DFT results

Zn5SeTe4 (space group I-4)
functional: DFT (PBEsol)
C13: 41.59 GPa
C33: 74.04 GPa
C44: 33.42 GPa

Mg2Zr3O8 (space group P6_3mc, no. 186)
functional: DFT (PBE)
C13: 66.84 GPa
C33: 127.0 GPa
C44: 30.27 GPa
Poisson's ratio ν_H in the Hill approximation: 0.303

WGeSi (space group I4mm, no. 107)
functional: DFT (PBEsol)
C13: 103.1 GPa
C33: 455.8 GPa
C44: 177.7 GPa

Ti2NCl (space group P-6m2, no. 187)
functional: DFT (PBE)
C13: 50.54 GPa
C33: 278.2 GPa
C44: 96.62 GPa
Poisson's ratio ν_H in the Hill approximation: 0.192
polycrystalline longitudinal elastic wave velocity v_l: 7.632 km/s
transverse acoustic velocity v_T in polycrystalline form: 4.715 km/s

YScCl6 (space group R3, no. 146)
functional: PBE+D3(BJ)
C13: 4.38 GPa
C33: 21.24 GPa
C44: 4.87 GPa
Poisson's ratio ν_H in the Hill approximation: 0.292

SnZnSe2 (space group R3m, no. 160)
functional: PBE+D3(BJ)
C13: 11.82 GPa
C33: 36.04 GPa
C44: 8.52 GPa
Poisson's ratio ν_H in the Hill approximation: 0.279

WMoSe2Te2 (space group P-6m2, no. 187)
functional: rev-vdW-DF2
C13: 12.27 GPa
C33: 50.18 GPa
C44: 19.29 GPa
Poisson's ratio ν_H in the Hill approximation: 0.195

SnSi5C6 (space group P3m1, no. 156)
functional: DFT (PBE)
C13: 54.31 GPa
C33: 481.1 GPa
C44: 128.7 GPa

In2GaAlO6 (space group R-3)
functional: DFT (PBEsol)
C13: 70.02 GPa
C33: 211.2 GPa
C44: 73.17 GPa
Poisson's ratio ν_H in the Hill approximation: 0.268
polycrystalline longitudinal elastic wave velocity v_l: 6.415 km/s
transverse acoustic velocity v_T in polycrystalline form: 3.609 km/s

Na4TlCl4Br (space group R-3m, no. 166)
functional: DFT (PBEsol)
C13: 18.81 GPa
C33: 40.78 GPa
C44: 17.39 GPa
Poisson's ratio ν_H in the Hill approximation: 0.278
polycrystalline longitudinal elastic wave velocity v_l: 3.439 km/s
transverse acoustic velocity v_T in polycrystalline form: 1.909 km/s

Sb2SSeTe (space group R3m, no. 160)
functional: PBE+D3(BJ)
C13: 26.15 GPa
C33: 48.87 GPa
C44: 31.39 GPa
Poisson's ratio ν_H in the Hill approximation: 0.240

WMoTe4 (space group P-6m2)
functional: rev-vdW-DF2
C13: 11.87 GPa
C33: 46.88 GPa
C44: 20.88 GPa